Simulation summary

Compound  Space group  System  Method  Result
Ta₄RhSn  I422, tetragonal  -  HSEsol+SOC  density of states within about 0.4 eV of the Fermi level 0.627 states/eV per atom
Rh15Ir2Pt19  Cm  middle pair  r2SCAN+SOC  density of states within about 0.4 eV of the Fermi level 1.433 states/eV per atom
La2YGaN  P4/mmm  -  HSE06 hybrid DFT  density of states within about 0.4 eV of the Fermi level 0.377 states/eV per atom
TiCoNiGa  F4̄3m, cubic  hafnium substitutional on titanium (HfTi), 1 of 8 replaced  r2SCAN meta-GGA  density of states within about 0.4 eV of the Fermi level 0.312 states/eV per atom; spin polarisation near the Fermi level 31.96 %; net spin moment of the cell 15.95 μB; largest spin moment on one atom 1.448 μB
Sc8AsP3Se4  R-3m  -  r2SCAN+D3(BJ)  density of states within about 0.4 eV of the Fermi level 0.391 states/eV per atom
Ta₂Mo₃  I4/mmm, tetragonal  -  HISS  density of states within about 0.4 eV of the Fermi level 0.472 states/eV per atom
Rh₇In₃  P1̄, triclinic  -  r2SCAN+D3(BJ)  density of states within about 0.4 eV of the Fermi level 0.991 states/eV per atom
Pd₁₄SnSb  P4/mmm, tetragonal  neutral antisite tin on the palladium sublattice (SnPd) (site 4 of 5), periodic cell with 32 atoms  r2SCAN+rVV10  density of states within about 0.4 eV of the Fermi level 0.764 states/eV per atom